Q: What does DFT-PBEsol give for Fe3Co4 [#139]?
A: The density of states within about 0.2 eV of the Fermi level is 0.640 states/eV per atom, the spin polarisation near the Fermi level is -56.22 %, the shear modulus (Hill average) is 110.3 GPa, the Young's modulus (Hill average) is 284.1 GPa, the elastic constant C11 is 317.0 GPa and the elastic constant C12 is 176.6 GPa.

Q: What does DFT-PBEsol give for a neutral zinc vacancy in Hg3ZnTe4 [#38] (supercell of 32 atoms)?
A: The computed gap between filled and empty levels is 0.000 eV.

Task: estimate the DFT-HSE06 result for a silicon dopant on an oxygen site (site 4 of 4) in monoclinic LaTaO4 (1/16 substitution).
Answer: computed widest gap near the Fermi level 2.742 eV and computed gap between filled and empty levels 1.612 eV

Task: estimate the rVV10 result for a sheet of HfTeSe4 [P2/m] (1 layer).
Answer: electron affinity 4.78 eV

Task: estimate the PBEsol+DMFT result for MnGaSi [#139].
Answer: largest lasting moment of a d shell in the paramagnet 0.299 μB and largest instantaneous moment of a d shell 1.817 μB

Q: What does mBEEF give for MgV2O5 [#63] (remark: doubtful)?
A: The computed widest gap near the Fermi level is 1.261 eV.

Q: What does OFR2 give for the (100) BaMgO2 surface [#129] (9.8 Å thick film)?
A: The surface energy is 1.01 J/m².

Q: What does optPBE-vdW give for a thin (10-10)-oriented layer of La3Bi2Se (approximately 12 Å thick, indexed in the unit cell of the ordered structure)?
A: The work function is 3.49 eV.

Task: estimate the DFT-r2SCAN result for a lithium dopant on a copper site in BaCu2Si [#166] (1/16 substitution).
Answer: substitution energy 0.00 eV

Task: estimate the vdW-DF-C09 result for the (11-20) surface of La2PAs [R-3m] (4.3 Å film).
Answer: computed band gap 1.00 eV

Q: What does MACE-MPA-0+D3(BJ) (machine-learned potential) give for the (010) MgCd4Se2Te3 surface [#8] (4.5 Å thick film)?
A: The surface energy is 0.35 J/m².

Task: estimate the r2SCAN-L result for the (10-11) Sc4Ir2Pt surface [#166] (11.5 Å thick film).
Answer: density of states within about 0.2 eV of the Fermi level 0.748 states/eV per atom